First-principles data

Compound & Space group & Case & Method & Remark & Isotropic hyperfine parameter a(⁶⁹Ga) [MHz] & ⁶⁹Ga anisotropic hyperfine parameter b (A∥ = a + 2b) [MHz] \\
\hline
β-gallia & No. 12 & (Be$_{Ga}$ + Fe$_{Ga}$) complex, charge -1, spin 5/2, on the Ga site with 4 O at a mean 1.84 Å and the Ga site with 6 O at a mean 2.00 Å, about C1 symmetry, nucleus: Ga with 6 O at 1.92 to 2.18 Å, 2.94 Å from the atom with the most spin & DD-PBE0 on HSE06 geometries & the isotropic part lacks core polarization & 5.07 & 0.75 \\
wurtzite GaN & P63mc & N on Ga's site, charge -2, spin 1, about C1 symmetry, nucleus: Ga with 4 N at 1.91 to 1.93 Å, 2.69 Å from the atom with the most spin & DD-PBE0 on HSE06 geometries & the state is in doubt; the ground state is unsure; the isotropic part lacks core polarization & 151 & 11.9 \\